Simulation summary

| Compound | Method | Shortest adsorbate-to-substrate C–Mo bond distance [Å] |
|---|---|---|
| atomic C adsorbed on Mo(110) | rev-vdW-DF2 | 1.99 |